According to HSE06 hybrid DFT, Sr₃Cu₄Tc₂O₅S₄ [C2/m, No. 12] has a theoretical E_gap of 0.7 eV.
At the HSE06+D3 level, CaSnAs₂ (calcium tin arsenide) [I4̄2d, No. 122] shows a theoretical E_gap of 1.3 eV.
According to HSE06 hybrid DFT, Sc₄Zr₃N₈ (scandium zirconium nitride) [R3̄m, No. 166] has a theoretical E_gap of 0.2 eV.
According to B3LYP, Ca₁₅Sn₁₆TeO₄₈ [P1, No. 1] has a theoretical E_gap of 2.6 eV.